We ran r2SCAN+rVV10 on tricarbonyl(cycloheptatriene)molybdenum adsorbed on a full inhibitor layer of acetic acid (bound by AcOH → C2H3O2* + ½ H2; 7.4 per nm²) on bare W(110) (1.48 nm² cell) and found that its minimum H(molecule)–O(inhibitor) distance is 2.12 Å, its vertical distance of the precursor's Mo above the undisturbed layer's highest heavy atom is 4.1 Å and its net charge of the adsorbed molecule by Bader charge analysis is -0.09 e.